DFT results

Calculations on B2 RuSc with r2SCAN+rVV10 yield a spin polarization P of the electric current (P < 0 for minority spin) of 0.0 %, an rms Fermi velocity of 7.05 10⁵ m/s, a min. plasma freq. over all directions of 7.70 eV, a ρλ product of 6.4 10⁻¹⁶ Ω m², a (ρλ)_min (best transport axis) of 6.4 10⁻¹⁶ Ω m² and a ρ_0λ along the worst transport axis of 6.4 10⁻¹⁶ Ω m².
Calculations on AuF6Hg2Nb in Cm, monoclinic (spin polarisation off) with vdW-DF3-opt2 yield a ρ of 7.20 g/cc and a total density of states (TDOS) at E_F of 0.093 per eV per atom.